Calculated properties

Formula & Symmetry & Functional & Result \\
\hline
AlSbO₃ & P-31m & r2SCAN+rVV10 & density 3.70 g/cm^3; cohesion energy 5.41 eV per atom \\
CsHS & P4/nmm & r2SCAN & density 3.43 g/cm^3; energy relative to competing phases 18 meV/atom; cohesion energy 2.91 eV per atom \\
ZrCl & P-3m1 & r2SCAN+rVV10 & density 4.75 g/cm^3; energy relative to competing phases 74 meV/atom; cohesion energy 5.16 eV per atom; electronic density of states at the Fermi level N(EF) 0.40 per eV per atom \\
Rb₄(N₃)₃I & Im-3 & r2SCAN+rVV10 & density 3.32 g/cm^3; energy relative to competing phases 13 meV/atom; cohesion energy 3.86 eV per atom \\